DFT results

Crystal; Case; Method; Remark; Mean energy of the second-lowest majority-spin Ti d level in the conduction band (above the valence band edge) [eV]; Bottom of the second-lowest majority-spin Ti d level in the conduction band (above the valence band edge) [eV]; Top of the second-lowest majority-spin Ti d level in the conduction band (above the valence band edge) [eV]; Filling of the second-lowest majority-spin Ti d level in the conduction band [%]; Share on Ti of the second-lowest majority-spin Ti d level in the conduction band [%]
InGaZnO4 (space group R3m) doped with 1.4×10²¹ cm⁻³ Ti on 11.1% of the Zn sites; crystal with Ga and Zn in separate layers, periodic array of neutral dopants, at the undoped r2SCAN lattice, no spin-orbit coupling; TASK on r2SCAN geometries; not checked against measurements; 4.63; 4.60; 4.73; 0.0; 76